Computed values

CaF2 (space group Fm-3m), interstitial F, in its lowest form at each charge / r²SCAN (remark: the supercell may bias an open shell's anisotropy; not checked against measurements) / slope of the defect formation energy versus biaxial strain in the (001) plane (tensile positive) for charge state 0: -50 meV/% / lowest slope of formation energy vs. tensile strain among defect orientations, uniaxial stress along [110], charge 0: -30 meV/% / dE_f/dε for uniaxial stress ∥ [110] (ε > 0 in tension, q = 0, max. over orientations): 3 meV/%
WC (space group P-6m2), randomly distributed O_C substitutional defects, 24% of C sites, equivalent to 11.8 per 100 total lattice sites / GGA-PBEsol / root mean square deviation (RMSD) of atomic positions from the lattice sites: 0.11 Å / largest principal strain against the perfect crystal at equal volume (in any cell, uncertain by up to 2 points): 1.5 %
adsorbed AlH2Br on W(110) / detailed balance with unit sticking on rev-vdW-DF2 (remark: this method missed its lab check on binding energies; some starts fell apart, so it may be short-lived) / log10 of the desorption rate constant in s⁻¹ at 200 °C: -18.7 / log10 of the desorption rate constant in s⁻¹ at 300 °C: -12.6 / log10 of the desorption rate constant in s⁻¹ at 400 °C: -8.3
the gas-phase dissociation CH2=C=O → CHCO + H, parent molecule: ketene / r2SCAN-D4//ωB97X-D3(BJ) (remark: not checked against measurements) / ΔE_diss(0 K): 4.30 eV
Si-doped anatase TiO2 (1 Si replacing Ti per 8 f.u.), pseudomorphic (001) layer, biaxial strain ε∥ = +2%, P-42m, indexed on the ideal anatase cell with b ≥ a, one domain, constant-strain conditions at 0 K / GGA-PBEsol (remark: the same calculation in r2SCAN+rVV10 missed its lab check) / secant permittivity along the film normal between ±1 MV/cm: 24.3 / P(1 MV/cm) − P(0) along the film normal: 2.06 μC cm⁻² / volumetric energy storage density (ESD) at 1 MV/cm applied across the film thickness: 1.03 J/cm³
reaction Ba(OH)(g) + e⁻ → Ba⁺(g) + OH(g) + 2e⁻ / CCSD(T)//ωB97X-D3(BJ) (remark: not checked against measurements) / thermochemical reaction threshold ΔE(0 K): 9.63 eV
carbon-doped oxide (SiCOH) with one CH3 per Si (amorphous Si22C22O33H66 model), one HF molecule, at the bottleneck in one periodic cell, closest contact 1.57 Å between H of the gas and O of the glass, opening centred 0.51 Å from the nearest atom of the undisturbed structure / r2SCAN on r2SCAN+rVV10 geometries (remark: not checked against measurements; the glass is a bond-switching model; a lower path may be missing) / Ea for permeation (highest transition state on the easiest route through the glass vs. the free gas): -0.05 eV / bottleneck energy of the easiest diffusion path through the glass, relative to the most stable site: 0.42 eV
non-crystalline InGaZnO4, O atom (bonded to 2 In, 1 Ga and 1 Zn; 3.44 Å from the defect) at an O vacancy holding one H (charge +1; as H on metal; the missing O was bonded to 2 Ga and 1 Zn; nearest metals Ga at 1.9 Å, Zn at 2.4 Å, Ga at 2.9 Å, Ga at 3.0 Å and In at 3.5 Å) / HSE06 on r2SCAN geometries (remark: such values missed their lab check; a learned potential made the glass) / ¹⁷O quadrupole coupling constant (C_Q): 3.31 MHz
the gas-phase reaction SiMe3(Me-amd) → SiMe2(Me-amd) + Me, Me-amd: N,N'-dimethylacetamidinato / CCSD(T)//PBE0-D3(BJ) / bond strength as the dissociation enthalpy at T = 298 K: 350.4 kJ mol⁻¹
reaction 1/2 [IrCl3]2(g) + 3/2 SiH4(g) → Ir(s) + 3/2 SiCl2(g) + 3 H2(g) / rev-vdW-DF2 (remark: this method missed its lab check, putting depositions too far uphill) / electronic energy of reaction: -2.21 eV / reaction Gibbs energy at 200 °C with all gaseous species at partial pressures of 1 bar: -3.92 eV / reaction Gibbs energy at 300 °C with all gaseous species at partial pressures of 1 bar: -4.24 eV / reaction Gibbs energy at 400 °C with all gaseous species at partial pressures of 1 bar: -4.56 eV
freestanding anatase-phase (I41/amd) TiO2 nanosheet with (001) faces and 10 cation layers, clean surface / PBEsol on r2SCAN+rVV10 geometries (remark: not checked against measurements; these methods wrongly put other TiO2 phases below rutile) / energy relative to bulk rutile (P42/mnm): 132.0 meV per cation / relative energy of the corresponding bulk phase (bulk rutile, P42/mnm, taken as zero): -63.4 meV per cation
amorphous AlOF, ligand transfer F* + Sn(acac)2 → acac* + SnF(acac), which hands acac to a top Al atom (originally bonded to 4 F and 2 O), 1.39 nm² cell / r2SCAN+rVV10 (remark: this method missed its lab check on barriers; a lower path may exist; one site of one small amorphous model; the product has a lower form; the saddle covers only part of the step; the saddle may be that of another motion; the starting site has a lower form) / overall barrier including desorption (largest rise from any state to a later one): 3.06 eV
missing oxygen atom in amorphous In-Ga-Zn oxide with In, Ga and Zn in the atomic ratio 1:4:1, averaged over samples, EF at the CBM, relative to ½O2 / HSE (remark: a learned potential made the glass; not checked against measurements) / formation energy E^f[X^q] of the lowest-energy site, q = +2: 2.80 eV / formation energy E^f[X^q] of the lowest-energy site, q = 0: 2.58 eV
the gas-phase dissociation TiOCl → TiCl + O / r2SCAN-D4//ωB97X-D3(BJ) (remark: not checked against measurements) / ΔE_diss(0 K): 7.06 eV
Rb (space group Im-3m), DFT-r2SCAN optimised crystal structure / r2SCAN+SOC + Boltzmann transport with a constant relaxation time (remark: the same calculation in r2SCAN missed its lab check on Hall coefficients for a constant mean free path) / ordinary RH at 295 K (low-field limit, negative if electron-like): -5.91 ×10⁻¹⁰ m³/C
decomposition of adsorbed SiClCH2CHCH2 to adsorbed CH2CHCH2 and adsorbed SiCl on Ni/Si-terminated NiSi(111) / harmonic transition-state theory on rev-vdW-DF2 (remark: this method missed its lab check on barriers) / log₁₀(k_−1/s⁻¹), reverse step, per site with θ = 1 for each reacting adsorbate, T = 300 °C: -1.0
intermediate in the aqueous cleavage of the Si-O bond of Si(OSiH3)2(CH3)-OSiH3 (a cluster model of a low-k organosilicate) by OH⁻ with N(CH3)4⁺, 3 further explicit waters, etchant at 1 mol/L, its parts already together, associative path; at this point: adduct / B3LYP-D4/C-PCM / d(Si–O) for the bond to the leaving group: 1.697 Å
B-Ta2O5, Ge substituting for Ta (Ge(Ta)), Δμi = 0 for all elements, relative to the elemental phases / r2SCAN with HSE06 band edges (remark: not checked against measurements) / formation energy with the Fermi level at midgap: 5.92 eV / stable charge state q at midgap EF: -1 e
gas-phase reaction Ru(CO)4(SMe2) → Ru(CO)4 + Me2S / r2SCAN-D4//PBE0-D3(BJ) (remark: this method missed its lab check) / bond strength as the dissociation enthalpy at T = 298 K: 118.9 kJ mol⁻¹
Nb on W's site beside N on S's site in free-standing monolayer 2H-WS2 / HSE / most stable charge state for EF at midgap: -1 e / largest stable q (signed): 0.00 e / lowest thermodynamically stable charge state: -2 e
H interstitial in an amorphous Ga-Zn mixed oxide (Ga:Zn = 1:2 by moles of metal), structure 5, 156 atoms per cell / HISS (remark: a learned potential made the glass; the activation energy is too high, to judge by measurements) / effective long-range hopping barrier with the deepest site as energy zero, charge +1: 1.51 eV
180-degree domain wall lying in (010) in ferroelectric Pca21 Zr0.875Ti0.125O2, tetragonal distortion of equal sign in both domains, polar layers at the same height, 1 random configuration, cell size 216 sites / PBEsol on r2SCAN+rVV10 geometries (remark: not checked against measurements; the walls aren't all flat) / domain wall energy density: 214 mJ/m²
amorphous indium-zinc oxide (1:5 In:Zn), O atom (neighbours Zn at 1.95 Å (which has 4 O), Zn at 2.03 Å (4 O), Zn at 2.07 Å (4 O), In at 2.14 Å (4 O); 2.54 Å from the defect) at an O vacancy holding one H (charge +1; as H on metal; the missing O was bonded to 1 In and 4 Zn; nearest metals Zn at 1.8 Å, Zn at 2.2 Å, In at 2.2 Å, Zn at 2.6 Å and Zn at 2.7 Å) / LAK on r2SCAN geometries (remark: such values missed their lab check; a learned potential made the glass; the sign means little, as η is near 1) / ¹⁷O quadrupole coupling constant (C_Q): 1.13 MHz / asymmetry ηQ of the quadrupole coupling tensor: 0.99
CuAl2 (space group I4/mcm), randomly located carbon interstitial defects (C_i), concentration of 2.9 per 100 host sites, no thermal vibrations, isotropic average / r2SCAN + Kubo-Greenwood on PBEsol geometries (remark: not checked against measurements) / residual electrical resistivity: 27.5 uOhm cm / residual resistivity per unit defect concentration: 9.6 μΩ cm per % of sites
elementary step Rh(CH2CHCH2)2* → Rh(CH2CHCH2)(CH2CHCH)* + H* at the Al/Rh-terminated (110) surface of RhAl / harmonic transition-state theory on optB88-vdW//rev-vdW-DF2 (remark: the same calculation in rev-vdW-DF2 missed its lab check on barriers) / log10(kf/s⁻¹) at 200 °C: 9.1 / log10(kf/s⁻¹) at 300 °C: 9.8 / log10(kf/s⁻¹) at 400 °C: 10.4 / log₁₀(k_−1/s⁻¹), reverse step, per site with θ = 1 for each reacting adsorbate, T = 300 °C: 4.5
Al-to-Ti transfer of CH3CH(CH2)CH3 on Al-terminated Al3Ti(110) (Al(CH3CH(CH2)CH3)3Br* + TiBr3* → Al(CH3CH(CH2)CH3)2Br* + Ti(CH3CH(CH2)CH3)Br3*) / rev-vdW-DF2 / aluminum-carbon distance in the activated complex (bond being broken): 3.15 Å / C–Ti distance in the transition state, forming bond: 3.44 Å / TS imaginary mode frequency with a frozen slab (absolute value): 25 cm-1 / net adsorbate charge at the transition state from Bader analysis: -1.78 e / ZPE correction to Ea,fwd: 0.03 eV
CH2F2 on the bare ruthenium (0001) surface, not dissociated, surface concentration 0.99E14 cm-2 / vdW-DF2 (remark: the same calculation in r2SCAN+rVV10 missed its lab check) / energy of adsorption, negative when adsorption is favorable: -0.22 eV
single gas-phase pair of neutral V and Y atoms, unrestricted formalism, lowest electronic state obtained / scalar-relativistic r2SCAN (remark: spin-contaminated, so the true ground state's may differ) / net number of unpaired spins at a separation of 1.2 Å: 0.00 / net number of unpaired spins at a separation of 1.3 Å: 0.00 / net number of unpaired spins at a separation of 1.4 Å: 0.00 / net number of unpaired spins at a separation of 1.5 Å: 0.00 / net number of unpaired spins at a separation of 1.6 Å: 0.00 / net number of unpaired spins at a separation of 2 Å: 2
amorphous Al2O3 on amorphous InGaZnO4, O atom (bonded to 3 Al at 1.77 to 1.87 Å; 4.3 Å from the defect's centre; 4.6 Å into the amorphous Al2O3 from the interface) at an O vacancy (charge 0; 0.4 Å into the amorphous Al2O3 from the interface) in a stack / HSE (remark: one small model of the interface; includes a wider rearrangement of the stack) / net charge on O from ground-state IAO population analysis: -0.90 e
non-crystalline In–Ga–Zn oxide with [In]:[Ga]:[Zn] = 1:3:6, H atom (neighbours Zn at 1.71 Å (which has 4 O), Zn at 1.72 Å (4 O); nearest O at 2.43 and 2.46 Å) with the most spin in its sphere at interstitial H (charge 0; as H on metal; nearest metals Zn at 1.7 Å, Zn at 1.7 Å, Ga at 2.5 Å, Zn at 2.9 Å and In at 3.4 Å) / r²SCAN (remark: a learned potential made the glass; the structure isn't a minimum in HSE06; this form is never the stable one in HSE06) / ¹H isotropic hyperfine parameter a: 730 MHz / A_min(¹H) (hyperfine principal value of smallest magnitude): 728 MHz / ¹H A-tensor principal value (middle by absolute value): 730 MHz / principal ¹H hyperfine coupling constant of greatest magnitude: 732 MHz
TiTaN2 (space group I41/amd), Al diffusing by the vacancy mechanism, alloy with ordered site occupancy, diffusing atom at a N lattice site, forming a pair with a missing N atom / PBEsol on r2SCAN geometries (remark: the same calculation in r2SCAN missed its lab check) / diffusion activation energy at constant vacancy concentration: 0.94 eV
H-terminated Si(110) (one H per top Si atom) with 0.8 H per nm² replaced by Br, removal of one surface atom as SiBr(g), lateral cell area of 1.25 nm² / RPBE//r2SCAN+rVV10 (remark: not checked against measurements; an upper bound) / E_rem, lowest value among the sites found, any ligands sourced from the surface: 4.48 eV